Simulation summary

S1 Se1 Si1 in Cc was studied in r2SCAN (remark: without LO-TO splitting), where its top optical phonon equals 516 cm-1.
Within vdW-DF3-opt1, Br1 C3 N1 in P21/m (remark: doubtful: it relaxed to a cell whose proportions differ from the given one's by over 8%; without LO-TO splitting) is found to have a top optical phonon of 2276 cm-1.
Within r2SCAN, NiCu2Sn2 in P-6m2 (on the lattice of PdCu2Sn2) (remark: without LO-TO splitting) is found to have a top optical phonon of 194 cm-1.
Within MACE-MPA-0 (machine-learned potential), Hg2 Mg2 S3 Se1 in R3m (-3% (11-20) biaxial strain) (remark: without LO-TO splitting) is found to have a top optical phonon of 345 cm-1.